Crystal; Space group; System; Theory; Remark; Result; measured
VAu; P4/mmm; +3% uniaxial strain along [001], other dimensions held; DFT (r2SCAN); doubtful; DOS near EF (about ±0.2 eV) 1.204 states/eV per atom; -
TiMo7; P4/mmm; -; SCAN; -; DOS near EF (about ±0.2 eV) 0.497 states/eV per atom; -
A15 Cr₃Ru; -; -; DFT (r2SCAN); doubtful: the average over energy may be far from the value at the Fermi level itself, and can even change the other way; DOS near EF (about ±0.2 eV) 1.309 states/eV per atom; -
Fe₂CoNi₄; Imm2; on the lattice of Fe2PtNi4; DFT-PBEsol; -; "DOS near EF (about ±0.2 eV) 1.068 states/eV per atom; electron spin polarization in an energy window around EF -69.32 %; largest atomic spin magnetic moment 2.773 μ_B"; -
ZrHf₄Co; P4/mmm; +2.4% uniaxial strain along [001]; DFT (r2SCAN); -; "DOS near EF (about ±0.2 eV) 1.057 states/eV per atom; total energy per atom referenced to zero strain 2.293 meV per atom; uniaxial tensile stress (negative in compression) 1.694 GPa"; -
NaUO4; R-3m; +3.6% biaxial strain in the (0001) plane; rVV10+SOC; -; "DOS near EF (about ±0.2 eV) 0.333 states/eV per atom; total energy per atom referenced to zero strain 27.94 meV per atom; average in-plane stress (tensile positive) 8.606 GPa"; -
Hf4WMn5; P4/mmm; -; WC; -; "DOS near EF (about ±0.2 eV) 0.882 states/eV per atom; electron spin polarization in an energy window around EF -39.93 %; largest atomic spin magnetic moment 0.876 μ_B"; -
CaPdInGe; R3m; -; revTPSS; -; "DOS near EF (about ±0.2 eV) 0.426 states/eV per atom; average vF 6.374 10⁵ m/s"; -
scandium disilicide; Cmcm; on the lattice of ScGe2; DFT (r2SCAN); -; DOS near EF (about ±0.2 eV) 0.399 states/eV per atom; -
CoPd; R-3m; at 3 GPa; DFT (LDA); -; "DOS near EF (about ±0.2 eV) 1.087 states/eV per atom; average vF 3.590 10⁵ m/s; electron spin polarization in an energy window around EF -72.47 %; largest atomic spin magnetic moment 1.836 μ_B; E_MCA (positive: easy axis, negative: easy plane) 0.133 meV per atom; K_MCA (> 0 for an easy axis) 1.697 MJ/m³"; CoPd (phase not stated) at ambient pressure: ordered moment = 2 μB (for Co, neutron diffraction)
Ta3VCo2; Fmm2; +0.5% uniaxial strain along [001]; optB88-vdW; -; DOS near EF (about ±0.2 eV) 0.923 states/eV per atom; -
Ti₃MnPd₄; P4/mmm; -2.4% biaxial strain in the (001) plane; DFT (r2SCAN); -; "DOS near EF (about ±0.2 eV) 0.546 states/eV per atom; total energy per atom referenced to zero strain 9.328 meV per atom; average in-plane stress (tensile positive) -4.013 GPa"; -
Ni2CoAl3; P3m1; -; DFT (r2SCAN); -; "DOS near EF (about ±0.2 eV) 0.603 states/eV per atom; electron spin polarization in an energy window around EF -33.88 %; Voigt–Reuss–Hill shear modulus 67.97 GPa; modulus of elasticity (Hill average) 175.5 GPa; C11 223.1 GPa; C12 104.3 GPa"; -
InBP₂; P3m1; +0.75% biaxial strain in the (0001) plane; DFT (r2SCAN); -; "DOS near EF (about ±0.2 eV) 0.083 states/eV per atom; total energy per atom referenced to zero strain 0.919 meV per atom; average in-plane stress (tensile positive) 1.279 GPa"; -
Co₃Pt₂Cu; C2/m; -2.25% biaxial strain in the (001) plane, other dimensions held; DFT-PBEsol; -; "DOS near EF (about ±0.2 eV) 0.816 states/eV per atom; electron spin polarization in an energy window around EF -57.65 %; largest atomic spin magnetic moment 1.752 μ_B; total energy per atom referenced to zero strain 23.45 meV per atom; average in-plane stress (tensile positive) -14.16 GPa"; -
L12 TiRh₃; -; -; DFT (r2SCAN); doubtful: the k-mesh, or the interpolation on it, may be too coarse; DOS near EF (about ±0.2 eV) 0.864 states/eV per atom; -
AgAu2InSb2; P-4m2; -; DFT-PBEsol; -; DOS near EF (about ±0.2 eV) 0.336 states/eV per atom; -
PtPd₂Zn₆; C2/m; -1.5% biaxial strain in the (001) plane; vdW-DF-C09; -; DOS near EF (about ±0.2 eV) 0.257 states/eV per atom; -
sulphur; I4/mmm; -; rVV10; -; "DOS near EF (about ±0.2 eV) 0.359 states/eV per atom; average vF 8.073 10⁵ m/s"; -
Hf2Pd3Ag; P4mm; -; DFT-PBEsol; -; "DOS near EF (about ±0.2 eV) 0.358 states/eV per atom; Voigt–Reuss–Hill shear modulus 63.22 GPa; modulus of elasticity (Hill average) 168.8 GPa; C11 216.9 GPa; C12 167.2 GPa; C13 121.8 GPa"; -
NbWAgCu; Pmm2; -; DFT (r2SCAN); -; "DOS near EF (about ±0.2 eV) 0.634 states/eV per atom; average vF 4.485 10⁵ m/s"; -
Ru2Ni3Al3Si2; Amm2; +3% biaxial strain in the (001) plane, other dimensions held; hybrid DFT (HSE06); -; "DOS near EF (about ±0.2 eV) 0.193 states/eV per atom; total energy per atom referenced to zero strain 31.23 meV per atom; average in-plane stress (tensile positive) 12.92 GPa"; -
Ge₃S₄Te₂; P3̄m1; -; optB88-vdW; -; DOS near EF (about ±0.2 eV) 0.515 states/eV per atom; -
Nb₅Co; Cmmm; -; HSE12; -; DOS near EF (about ±0.2 eV) 0.645 states/eV per atom; -